Formula	System	Method	Remark	Result
the reaction Al(CH3)F2* → Al(CH3)F* + F* on Al-terminated γ-TiAl(110)	-	r2SCAN+rVV10//rev-vdW-DF2	this method puts whole depositions too far uphill; the slab's lower magnetic state isn't used	reaction energy (each species adsorbed separately) 0.51 eV
isolated slab with 6 metal-atom layers built from bulk ferroelectric Pca21 HfO₂ in the (100) orientation	top and bottom surfaces each with 2 NH replacing oxygen per 25 Å² cell, polar direction c	r2SCAN+rVV10	not checked against measurements	spacing between cation layers 1 and 2 (counted from the surface, mean of both faces) 2.532 Å; spacing between cation layers 2 and 3 (counted from the surface, mean of both faces) 2.620 Å; spacing between cation layers 3 and 4 (counted from the surface, mean of both faces) 2.621 Å
0.25 ML O(hcp)/Ru(0001)-(2×2)	C atom (in C14H17Ru; bonded to 3 H and C) of the adsorbed product of the step Ru(EtCp)2 → C14H17Ru* + H* (Ru(EtCp)2 dissociates at a C-H bond of an ethyl's CH3), surface concentration Γ = 0.99 nm⁻²	PBEsol ΔSCF on r2SCAN+rVV10 geometries	its lab check passed, but had no case like this; the product may have lower forms	core-level C 1s binding energy (from the Fermi level, calibrated to one measured line) 284.32 eV
rutile TiO₂	(110) film clamped to the lattice of IrO2, space group Cmm2	r2SCAN+rVV10	not checked against measurements	strain energy relative to the stress-free cell 140.2 meV per formula unit; mean in-plane stress (positive if tensile) 6.7 GPa; strain imposed on the film's plane through the basal lattice constant (positive if tensile) -2.40 %; strain imposed on the film's plane through lattice constant c (positive if tensile) 7.12 %